At the LAK on r2SCAN geometries level, an O atom (bonded to 2 In and 2 Zn; 2.76 Å from the defect) at interstitial H (charge -1; as a hydroxyl; nearest metals Zn at 2.5 Å, Zn at 2.7 Å, In at 2.8 Å, In at 2.8 Å and In at 3.0 Å) in amorphous indium-zinc oxide (1:1 In:Zn) (remark: such values missed their lab check; a learned potential made the glass; it may ionize in a larger cell; metals trap two of the electrons, and in HSE06 such forms are almost never as stable as charge +1) shows a quadrupole coupling C_Q of ¹⁷O of -2.00 MHz.

At the r2SCAN level, an O atom (bonded to 2 Ga and 1 Zn; 3.16 Å from the defect) at interstitial H (charge +1; as a hydroxyl; nearest metals Zn at 2.5 Å, In at 2.7 Å, Zn at 2.7 Å, In at 2.8 Å and Ga at 3.1 Å) in amorphous In-Ga-Zn oxide (In:Ga:Zn = 2:3:1) (remark: such values missed their lab check; a learned potential made the glass; includes a lasting rearrangement of the glass) shows a quadrupole coupling C_Q of ¹⁷O of 4.51 MHz and a field-gradient asymmetry η of 0.78.